Simulation summary

initially bare TiN(100), then modified (N replaced by 2 O: 1.4 per nm²), recoil ejection of O from the surface, outward normal impulse on an outermost oxygen atom bound to 1 surface titanium atom, 0.71 nm² simulation cell at 0 K | r2SCAN molecular dynamics (remark: not checked against measurements; from the kinematics of one elastic head-on hit from behind, so not a sputtering threshold) | minimum He ion energy to give the threshold recoil: 12.8 eV | minimum Ne ion energy to give the threshold recoil: 8.29 eV | minimum Ar ion energy to give the threshold recoil: 10.0 eV | minimum Kr ion energy to give the threshold recoil: 15.2 eV | minimum Xe ion energy to give the threshold recoil: 21.1 eV | minimum electron energy to give the threshold recoil: 56.5 keV
Si(111), with one H on each top Si atom, then modified (added HCl: 0.9 per nm²), recoil ejection of Cl from the surface, kick along the outward normal to the Cl atom, which has 1 Cl-Si bond to the surface and lies 0.15 Å below the highest atom, 1.15 nm² cell at 0 K | r2SCAN molecular dynamics (remark: this method missed its lab check on differences between elements' cohesive energies; from the kinematics of one elastic head-on hit from behind, so not a sputtering threshold) | minimum He ion energy to give the threshold recoil: 13.1 eV | minimum Ne ion energy to give the threshold recoil: 5.16 eV | minimum Ar ion energy to give the threshold recoil: 4.79 eV | minimum Kr ion energy to give the threshold recoil: 5.71 eV | minimum Xe ion energy to give the threshold recoil: 7.13 eV | minimum electron energy to give the threshold recoil: 72.1 keV
fluorinated monoclinic HfO2(001), with 7.6 bridging F per nm², recoil ejection of O from the surface, O atom 1.71 Å below the topmost atom, with 3 O-Hf bonds to the surface, recoil along the outward surface normal, 1.06 nm² cell, 0 K | r2SCAN molecular dynamics (remark: not checked against measurements; from the kinematics of one elastic head-on hit from behind, so not a sputtering threshold) | minimum He ion energy to give the threshold recoil: 18.5 eV | minimum Ne ion energy to give the threshold recoil: 12.0 eV | minimum Ar ion energy to give the threshold recoil: 14.5 eV | minimum Kr ion energy to give the threshold recoil: 22.0 eV | minimum Xe ion energy to give the threshold recoil: 30.6 eV | minimum electron energy to give the threshold recoil: 80.1 keV
initially adsorbate-free W(110) slab with F added at an areal density of 3.5 nm⁻², recoil ejection of F from the surface, outermost F atom with 2 F-W bonds to the surface, recoil along the outward surface normal, 0.85 nm² cell, 0 K | r2SCAN molecular dynamics (remark: this method missed its lab check on differences between elements' cohesive energies; from the kinematics of one elastic head-on hit from behind, so not a sputtering threshold) | minimum He ion energy to give the threshold recoil: 9.26 eV | minimum Ne ion energy to give the threshold recoil: 5.33 eV | minimum Ar ion energy to give the threshold recoil: 6.09 eV | minimum Kr ion energy to give the threshold recoil: 8.83 eV | minimum Xe ion energy to give the threshold recoil: 12.0 eV | minimum electron energy to give the threshold recoil: 44.2 keV
α-quartz SiO2(0001) with 9.7 geminal silanols per nm², recoil ejection of O from the surface, O atom 1.51 Å below the topmost atom, with 2 O-Si bonds to the surface, recoil along the outward surface normal, 1.44 nm² cell, 0 K | r2SCAN molecular dynamics (remark: not checked against measurements; from the kinematics of one elastic head-on hit from behind, so not a sputtering threshold) | minimum He ion energy to give the threshold recoil: 19.7 eV | minimum Ne ion energy to give the threshold recoil: 12.8 eV | minimum Ar ion energy to give the threshold recoil: 15.4 eV | minimum Kr ion energy to give the threshold recoil: 23.4 eV | minimum Xe ion energy to give the threshold recoil: 32.5 eV | minimum electron energy to give the threshold recoil: 84.8 keV